First-principles data

compound, symmetry, functional, logarithmic mean energy of the phonons that couple in r2SCAN [meV], London penetration depth without defects in r2SCAN [nm], coherence length without defects in r2SCAN [nm], spread of the superconducting gap over the Fermi surface in r2SCAN [%], product of λ and the phonons' mean square energy in r2SCAN [meV²]
ScNiIn, "P-62m, no. 189", r2SCAN meta-GGA, 13.7, 67, 91, 45, 197